Calculated properties

[r2SCAN] bcc-Mo(110)/rs-TaN(111)/bcc-Mo(110) with an N-terminated, 7-atomic-layer TaN film, listed from the bottom up, matched at 6:5:6 surface cells, strained by up to 0.9%, each crystal's close-packed rows turned from the last one's by 19° then 19° (remark: this method missed its lab check; an idealized interface): work of adhesion (between the lower Mo and the TaN) = 2.50 J/m²
[RPBE] Rh2Si-terminated MnP-type RhSi(101) / 7 atomic planes of N-terminated rock-salt TiN(111) / Rh2Si-terminated MnP-type RhSi(101) junction, listed from the bottom up, matched at 4:14:4 surface cells, strained by up to 3.8%, each crystal's close-packed rows turned from the last one's by 8° then 8°, the two leads aligned (remark: the same calculation in r2SCAN missed its lab check; an idealized interface; a lower structure may exist): work of adhesion (between the lower RhSi and the TiN) = 1.27 J/m²
[RPBE] fcc Cu(111) / L12 Ni3Si(111) junction, listed from the bottom up, matched at 4:1 surface cells, strained by up to 1.6%, close-packed rows parallel (remark: the same calculation in r2SCAN missed its lab check; an idealized interface): work of adhesion (between the lower Cu and the upper Ni3Si) = 2.54 J/m²
[PBEsol] the hcp Ru(0001) / 3 atomic planes of O-terminated rutile RuO2(100) / hcp Ru(0001) junction, listed from the bottom up, matched at 12:5:12 surface cells, strained by up to 3%, close-packed rows parallel (remark: the same calculation in r2SCAN missed its lab check; an idealized interface; a layer is distorted or partly rebuilt; a lower structure may exist): work of adhesion (between the lower Ru and the RuO2) = 3.59 J/m²